AgO$_{8}$ScSe$_{2}$ (space group R$\bar{3}$, No. 148); r2SCAN; electrons per atom (filled shells, O 2p) 4.9; band centre from the valence band top (filled shells, O 2p) -2.62 eV